Q: What does r2SCAN give for PdV2O6 (space group P-1)?
A: The computed E<sub>g</sub>^dir is 0.98 eV.

Q: What does HSE06 give for K3RhCl6 (space group P21/c, no. 14)?
A: The computed E<sub>g</sub>^dir is 3.59 eV.

Q: What does HSE06 give for NbNBr2 (space group Imm2)?
A: The computed E<sub>g</sub>^dir is 1.73 eV.

Q: What does HSE06 give for orthorhombic CsBi<sub>2</sub>ClF<sub>6</sub> (space group Pnnm, No. 58)?
A: The computed E<sub>g</sub>^dir is 5.68 eV.